First-principles data

compound; symmetry; system; method; result
Ta7Se2S; C2/m; -; r2SCAN+rVV10; "mass density 13.51 g/cm3; atomization energy per atom 7.19 eV per atom; DOS(E_F) 0.399 per eV per atom"
ZrCu2Zn3; P6/mmm; -; r2SCAN; net magnetization 0.00 Bohr magnetons per atom
NbCrSi; P-62m; -; r2SCAN; E_form -0.46 eV per atom
K8Sr8PbSn7HCl38F; P1; -; HSE06; theoretical band gap including spin-orbit coupling 3.55 eV
KAu3S2; P-3m1; -; r2SCAN; "shear modulus G 4 GPa; Young's modulus (Y) 11 GPa"
Bi2O(SeO3)(SeO4); C2/c; (001)-oriented surface; r2SCAN+D3; "semilocal IP 8.80 eV; semi-local DFT electron affinity (EA) 5.57 eV"
ZnAlReO3N; P-4m2; (110) surface; r2SCAN; surface energy 1.64 J/m^2
GaVF5; C2/c; (100)-oriented surface; r2SCAN+U; surface energy 0.65 J/m^2
Tl2TiO3; Cmcm; (100)-oriented surface; r2SCAN; surface energy 0.18 J/m^2
Mg9MnO10; Cmmm; H_i; r2SCAN; "H binding energy (one added atom) -2.94 eV; volume change on inserting one H atom 6.1 Å^3; net cell magnetic moment change ΔM for one added H atom 1 μB"
Ta13Fe2; Pnnm; -; r2SCAN; net magnetization 0.00 Bohr magnetons per atom
Ba10Au3I17; P21/m; species: O2; r2SCAN+rVV10; "exothermicity of the O2 uptake reaction 8.43 eV per molecule; gravimetric O2 uptake in the first step 0.6 %"
RbK2VO4; Pnma; interstitial H; derived from HSE06, and from the study of a defect (r2SCAN, against HSE06's band edges); energy of formation of singly positively charged hydrogen with the Fermi energy at the hydrogen donor level 2.06 eV
Mg5RhPd5Bi; Pmmm; -; r2SCAN; atomic volume 16.4 Å³ per atom
HgSn2Ge12As2; P-3m1; -; r2SCAN+rVV10; "mass density 5.95 g/cm3; energy above the convex hull of competing phases 33 meV atom⁻¹; atomization energy per atom 3.67 eV per atom; DOS(E_F) 0.10 per eV per atom"
Bi4Se3S3; Pmc21; -; r2SCAN+rVV10; E_form -0.43 eV per atom